Within DFT-PBEsol, the iridium indium sulfide IrInS4 (space group P2/m) is found to have an elastic Debye temperature of 303.2 K.
the V-Cr-Mo compound V2CrMo (space group P4/mmm) was studied in DFT-r2SCAN, where its elastic Debye temperature equals 382.0 K.